Calculated properties

An Ag-for-Cu substitution (Ag_Cu) in CaCu2O3 (Pmmn, #59) (site fraction 1/16) was studied in r2SCAN, where its substitution energy E_sub equals 0.99 eV.

Within LDA, a Se-for-O substitution (Se_O) (4-fold site) in IrNi2AgO6 (R3, #146) (site fraction 1/24) (remark: doubtful: it includes the strain energy of another functional's geometry) is found to have a substitution energy E_sub of 2.92 eV.